Computed values

the aqueous cleavage of the Si-O bond of SiF3-OSn(OH)3 (a cluster model of a silicate of Sn) by acid hydrolysis with H3O⁺ (3 further explicit waters, etchant at 1 mol/L, associative path) was studied in LC-ωPBE-D3(BJ)/SMD//B3LYP-D4 (remark: this method missed its lab check; a structure keeps a stray imaginary mode; includes the metal's uptake of water; the metal may hold too few waters; forms with a further bridge, which can be much lower, were left out), where its Gibbs energy of the second transition state relative to the separated reactants (2 H transfers, 25 °C) equals 8.8 kJ/mol.
the step NH₃* → NH₂* + H* on hfac-precovered Ir(211) (1.6 hfac/nm²) (1.82 nm² cell, hfac: hexafluoroacetylacetonate) was studied in optB88-vdW//rev-vdW-DF2 (remark: not checked against measurements), where its reaction energy (each species adsorbed separately) equals -0.24 eV.